Task: estimate the CHGNet 0.3.0 (machine-learned potential) result for orthorhombic In2TeS (space group Ama2) (at a pressure of 2 GPa).
Answer: volume per atom 27 A^3/atom